Simulation summary

We ran DD-PBE0 on HSE06 geometries on a complex of a substitutional Ca impurity at the Al site and a substitutional F impurity at the O site in corundum (alumina) (charge +1, spin 1/2, about C1 symmetry, nucleus: Ca with 5 O at 2.07 to 2.30 Å and 1 F at 2.10 Å, part of the defect, 4.06 Å from the atom with the most spin) (remark: the sign means little, as η is near 1) and found that its quadrupole coupling eQVzz/h of ⁴³Ca is 3.47 MHz.
When a substitutional Ca impurity at the Y site in C-type yttrium oxide (charge 0, spin 1/2, on the Y site with 6 O at a mean 2.28 Å, about C1 symmetry, nucleus: Ca with 6 O at 2.29 to 2.52 Å, part of the defect, 2.52 Å from the atom with the most spin) is calculated with DD-PBE0 on HSE06 geometries (remark: a lower, rearranged state exists), the quadrupole coupling eQVzz/h of ⁴³Ca is -4.35 MHz and the net spin on the atom (in its Voronoi cell) is 0.000 electrons.
We ran hybrid DFT (HSE06) on Ca on Ga's site in wurtzite GaN (space group P63mc) (charge +1, spin 1, about Cs symmetry, nucleus: Ca with 4 N at 2.19 to 2.26 Å, part of the defect, 2.26 Å from the atom with the most spin) (remark: the sign means little, as η is near 1) and found that its quadrupole coupling eQVzz/h of ⁴³Ca is -3.42 MHz and its field-gradient asymmetry η is 0.96.
We ran DD-PBE0 on HSE06 geometries on a complex of a substitutional Ca impurity at the Hf site and a substitutional S impurity at the O site in monoclinic hafnium oxide (space group P2₁/c, monoclinic) (charge +1, spin 1/2, on the O site with 3 Hf at a mean 2.08 Å, about C1 symmetry, nucleus: Ca with 6 O at 2.15 to 2.42 Å and 1 S at 2.68 Å, part of the defect, 2.68 Å from the atom with the most spin) (remark: this charge is never the stable one) and found that its quadrupole coupling eQVzz/h of ⁴³Ca is -3.34 MHz and its net spin on the atom (in its Voronoi cell) is 0.020 electrons.